- InAl₃NAs₃ in P3m1, No. 156: PBEsol E_form -0.19 eV per atom
- Cr-Ru-Pt compound CrRu₂Pt₆ in C2/m, No. 12: MACE-MPA-0 (machine-learned potential) (remark: not the ground state) E_form -0.02 eV per atom